| Crystal | Space group | Method | Result | measured |
|---|---|---|---|---|
| Co2NiSi6 | P-3m1 | LDA | atomic volume 12 Å3/atom | - |
| yttrium niobate | P21 | r²SCAN | calculated bandgap 3.0 eV | YNbO4 (C2/c): optical gap = 4.3 eV (luminescence excitation spectrum) |